Calculated properties

crystal	system	functional	remark	Arrhenius Ea of the reaction from the adsorbed state at 250 °C [eV]	log10 of the forward rate constant from the adsorbed state (s⁻¹) at 250 °C	log10 of the back-reaction rate constant in s⁻¹ at 250 °C	log10 of the forward turnover frequency in s⁻¹ at 250 °C, neglecting the reverse reaction
methylated a-SiO2 (SiOCH model) with 2.8 Si-CH3 and 1.4 OH per nm²	reaction [C4H6O2]H* + RuO4 → [C4H6O2]ORuO2(OH)* at a full inhibitor layer of butanoic acid (bound by nPrCOOH + OH* → C4H7O2* + H2O; 0.7 per nm²), surface cell area 1.45 nm², p = 10 Pa	transition-state theory on optB88-vdW//r2SCAN+rVV10	not checked against measurements; one patch of a glass that a learned potential made; the slab may have a lower form; with estimated vibrations	0.89	3.6	1.5	-4.3